crystal; symmetry; system; method; remark; result
Al2Ga2InYSb6; Cm, #8; -; DFT-LDA; -; electron band mass 0.07 mₑ
TiAsCl; P3m1, #156; -; GW (G₀W₀@PBEsol); -; calculated band gap E_g 0.72 eV
ordered AgCuCl1.5Br0.5; Pmm2, #25; -; GGA-PBE; doubtful; electronic density of states near the Fermi level (within about 0.2 eV) 0.046 states/eV per atom
AlGa2P2Sb; I-4m2, #119; -; PBE+D3; doubtful: it includes the strain energy of another functional's geometry; ΔE_f -0.38 eV per atom
ordered Ga0.5Al0.5As0.5Sb0.5; Pmm2, #25; -; GGA-PBE; -; calculated min. direct gap 0.252 eV
In2ScY3N6; Pmmm, #47; (001) in-plane biaxial strain of +3%, no out-of-plane cell relaxation; GGA-PBEsol; -; "E_strained − E_unstrained 29.15 meV per atom; average in-plane stress (tensile positive) 11.23 GPa"
FeMg3Te4; P-4m2, #115; +2.4% biaxial strain parallel to (110); MACE-MPA-0 (machine-learned potential); -; "E_strained − E_unstrained 4.813 meV per atom; average in-plane stress (tensile positive) 0.972 GPa"
Ga7Cr5Tm; Imm2, #44; -; GGA-PBE; -; "cell parameter a 5.080 Å; unit-cell edge length b 8.711 Å; c 8.800 Å"
PbSnSSe; -; nanosheet; DFT-LDA; doubtful: the k-points may have missed a band edge, or a crossing of bands; ionization potential 3.95 eV
cubic spinel Rh2CuO4; -; uniaxially strained by +1.5% along [110]; AM05; -; net magnetization 0.08 μB per atom
lithium formate monohydrate (LiCH3O3); -; P = 2 GPa; r²SCAN+D3(BJ); -; V/N 8.5 Å³ per atom
alpha-Ti; -; uniaxially strained by +1.5% along [0001]; DFT-LDA; -; "electronic density of states near the Fermi level (within about 0.2 eV) 1.070 states/eV per atom; average v_F 2.754 10⁵ m/s; E_strained − E_unstrained 1.615 meV per atom; σ_uniaxial (tensile > 0) 1.962 GPa"
InGa3B2P6; P-4m2; -; MS2; -; calculated min. direct gap 0.823 eV
Ni3Pt3GeSi2; Pm, #6; -; GGA-PBEsol; -; ΔE_f -0.57 eV per atom
Al2GaP3; P3m1, #156; -; HSE06 hybrid DFT; -; calculated band gap E_g 2.19 eV
PbSiGe6; Amm2, #38; uniaxially strained by +0.8% along [010]; PBEsol+D3; doubtful: the k-mesh, or the interpolation on it, may be too coarse; electronic density of states near the Fermi level (within about 0.2 eV) 0.071 states/eV per atom